Computed values

crystal & functional & remark & energy required to form a W vacancy [eV] & energy of formation of a W self-interstitial [eV] \\
\hline
W self-diffusion along the Σ9 (114)[1-10] symmetric tilt grain boundary in bcc W & RPBE & the same calculation in r2SCAN missed its lab check & 1.97 & 1.77 \\